DFT results

Formula, Case, Method, Remark, Minimum energy thermochemically required for the reaction at 0 K [eV]
gas-phase dissociative ionization e⁻ + GeHMe2Cl → GeMe2Cl + H⁺ + 2 e⁻, -, ωB97M-V//ωB97X-D3(BJ), not checked against measurements, 16.96
electron-induced heterolytic cleavage of gas-phase GeCl into the Ge cation and the Cl anion, -, ωB97M-V//ωB97X-D3(BJ), not checked against measurements, 8.14
"e + InH(OH)2 → OH + InH(OH)+ + 2e (dissociative ionization, gas phase)", -, PBE0-D3(BJ)//ωB97X-D3(BJ), not checked against measurements, 10.71
gas-phase dissociative ionization e⁻ + Ti(MeCp)F3 → Ti(MeCp)F2⁺ + F + 2 e⁻, -, ωB97M-V//ωB97X-D3(BJ), not checked against measurements, 12.88
gas-phase ion-pair formation e⁻ + Ge(OMe)4 → Ge(OMe)3⁻ + OCH3⁺ (rearranged) + e⁻, -, B2GP-PLYP-D3(BJ)//ωB97X-D3(BJ), not checked against measurements, 8.61
gas-phase dissociative electron attachment e⁻ + NiMe2 → NiMe + CH3⁻, -, B2GP-PLYP-D3(BJ)//ωB97X-D3(BJ), not checked against measurements; a ground state's spin is unsure; spin-contaminated, 2.17
loss of H⁻ from CH2SH on gas-phase electron attachment to leave neutral H2CS, parent molecule: sulfanylmethyl radical, r2SCAN-D4//ωB97X-D3(BJ), not checked against measurements, 1.41
the gas-phase dissociative electron attachment e⁻ + CHBrI2 → CBrI2⁻ + H, -, B2GP-PLYP-D3(BJ)//ωB97X-D3(BJ), not checked against measurements, 1.48
H⁺ + Ca + 2e⁻ channel in the electron ionization of gas-phase CaH, -, B2GP-PLYP-D3(BJ)//ωB97X-D3(BJ), not checked against measurements, 15.13
the gas-phase dissociative electron attachment e⁻ + SeO → Se⁻ + O, -, r2SCAN-D4//ωB97X-D3(BJ), not checked against measurements, 2.60
gas-phase electron-impact ion-pair formation SnH2I + e⁻ → SnH2⁺ (weakly bound complex) + I⁻ + e⁻, -, PBE0-D3(BJ)//ωB97X-D3(BJ), not checked against measurements, 6.64
the gas-phase dissociative electron attachment e⁻ + WO2H(OiPr) → WO2H⁻ + OiPr, -, r2SCAN-D4//ωB97X-D3(BJ), not checked against measurements; a ground state's spin is unsure, 3.00
gas-phase dissociative electron attachment e⁻ + imidazole → C3H3N2 (SMILES C1=CN=C[N]1) + H⁻, -, B2GP-PLYP-D3(BJ)//ωB97X-D3(BJ), not checked against measurements, 3.57
gas-phase dissociative electron attachment e⁻ + AlMe2(CF3) → AlMe2 + CF3⁻, -, CCSD(T)//ωB97X-D3(BJ), not checked against measurements, 1.83
gas-phase dissociative electron attachment e⁻ + SnMeI2 → SnI2⁻ + CH3, -, B2GP-PLYP-D3(BJ)//ωB97X-D3(BJ), not checked against measurements, -0.85
gas-phase dissociative electron attachment e⁻ + SbPhCl2 → SbCl2 + Ph⁻, -, r2SCAN-D4//ωB97X-D3(BJ), not checked against measurements, 1.82
gas-phase ion-pair formation e⁻ + Te(NH2)(NEtMe) → Te(NH2)⁻ + NEtMe⁺ (rearranged) + e⁻, -, ωB97M-V//ωB97X-D3(BJ), not checked against measurements, 5.44
"e + BF(OH) → OH + BF+ + 2e (dissociative ionization, gas phase)", -, r2SCAN-D4//ωB97X-D3(BJ), not checked against measurements, 15.04
gas-phase dissociative electron attachment e⁻ + SiMe2Ph → SiMePh + CH3⁻, -, r2SCAN-D4//ωB97X-D3(BJ), not checked against measurements, 2.90
process TaCl3Br2(g) + e⁻ → TaCl2Br2(g) + Cl⁺(g) + 2e⁻, -, PBE0-D3(BJ)//ωB97X-D3(BJ), not checked against measurements, 16.57
gas-phase dissociative ionization e⁻ + Ru(dmpd) → Ru⁺ + dmpd + 2 e⁻, "dmpd: 2,4-dimethylpentadienyl", ωB97M-V//ωB97X-D3(BJ), "not checked against measurements; unsure, as CCSD(T) disagrees; an atom's spin-orbit lowering may be too small", 9.92
gas-phase dissociative attachment (e + RuH(CO) → CO + RuH⁻), -, PBE0-D3(BJ)//ωB97X-D3(BJ), not checked against measurements, 1.66
GeFI2⁺ formation from gas-phase GeFI3 (e⁻ + GeFI3 → GeFI2⁺ + I + 2e⁻), -, CCSD(T)//ωB97X-D3(BJ), not checked against measurements, 10.40
the gas-phase dissociative ionization e⁻ + BH(OMe) → BH + OCH3⁺ (rearranged) + 2 e⁻, -, B2GP-PLYP-D3(BJ)//ωB97X-D3(BJ), not checked against measurements, 12.38
the gas-phase dissociative electron attachment e⁻ + ClNO → NO⁻ + Cl, -, CCSD(T)//ωB97X-D3(BJ), not checked against measurements, 1.52
the gas-phase dissociative electron attachment e⁻ + RhCl(PF3) → Rh(PF3) + Cl⁻, -, PBE0-D3(BJ)//ωB97X-D3(BJ), not checked against measurements; a ground state's spin is unsure, -0.27
gas-phase dissociative ionization e⁻ + TiCpH3 → TiCpH2⁺ (rearranged) + H + 2 e⁻, -, B2GP-PLYP-D3(BJ)//ωB97X-D3(BJ), not checked against measurements, 8.73
the gas-phase ion-pair formation e⁻ + TiF2(NMe2)2 → TiF2(NMe2)⁺ + NMe2⁻ + e⁻, -, PBE0-D3(BJ)//ωB97X-D3(BJ), not checked against measurements, 10.13
the gas-phase dissociative electron attachment e⁻ + BF2I → BF2 + I⁻, -, B2GP-PLYP-D3(BJ)//ωB97X-D3(BJ), not checked against measurements, 0.54
the gas-phase dissociative ionization e⁻ + ZnMe(CF3) → Zn(CF3)⁺ + CH3 + 2 e⁻, -, ωB97M-V//ωB97X-D3(BJ), not checked against measurements, 11.40
gas-phase dissociative attachment (e + As(SiH3)3 → SiH3 + As(SiH3)2⁻), -, PBE0-D3(BJ)//ωB97X-D3(BJ), not checked against measurements, 0.71
the gas-phase dissociative electron attachment e⁻ + NbF4(NHMe) → NbF4⁻ + NHMe, -, B2GP-PLYP-D3(BJ)//ωB97X-D3(BJ), not checked against measurements, 1.83